DFT results

the reaction Ru(chd)(CO)3* + O* → Ru(chd)(CO)2* + CO2* on Ru(10-15) precovered with 5.9 O per nm² (1.69 nm² cell, chd: 1,3-cyclohexadiene) was studied in r2SCAN+rVV10//rev-vdW-DF2 (remark: the same calculation in rev-vdW-DF2 missed its lab check on clean surfaces' barriers; the barrier may be far too high, as the path may not begin at the reactant's lowest pose; the layer rearranges into a higher form than its reference, and a lower one may exist; the search may have missed a lower arrangement of the layer; the clean surface was searched harder than the layer; it binds differently on the clean surface; the clean surface's cell may differ in width; the clean surface's value is doubtful), where its transition-state destabilisation relative to the clean surface, both energies referenced to the gas (positive = less stable) equals 3.11 eV. Within r2SCAN+rVV10//rev-vdW-DF2, the reaction Sc(acac)3* → Sc(CH3C(O)CHC(CH2)O)(acac)2* + H* on Al/Sc-terminated Al3Sc(111) precovered with 3.4 C2H5 per nm² (2.03 nm² cell, acac: acetylacetonate) (remark: the same calculation in rev-vdW-DF2 missed its lab check on clean surfaces' barriers) is found to have a transition-state destabilisation relative to the clean surface, both energies referenced to the gas (positive = less stable) of 2.06 eV. Within RPBE//rev-vdW-DF2, the reaction SiH(CH3)3* → Si(CH3)3* + H* on Mo(110) precovered with 5.3 I per nm² (1.12 nm² cell) (remark: the clean surface's value is doubtful; it binds differently on the clean surface) is found to have a transition-state destabilisation relative to the clean surface, both energies referenced to the gas (positive = less stable) of 1.17 eV. Within optB88-vdW//rev-vdW-DF2, the reaction Cu(hfac)(vtms)* → Cu(CF3C(O)CC(CF3)O)(vtms)* + H* on Al-terminated θ-CuAl2(001) precovered with 13.7 H per nm² (1.83 nm² cell, hfac: hexafluoroacetylacetonate, vtms: vinyltrimethylsilane, SiC5H12) (remark: the same calculation in rev-vdW-DF2 missed its lab check on clean surfaces' barriers; the barrier may be far too high, as the path may not begin at the reactant's lowest pose; the surface itself rearranges; the layer rearranges into a higher form than its reference, and a lower one may exist; may include a further rebuilding of the surface; the clean surface was searched harder than the layer; it binds differently on the clean surface) is found to have a transition-state destabilisation relative to the clean surface, both energies referenced to the gas (positive = less stable) of 2.03 eV.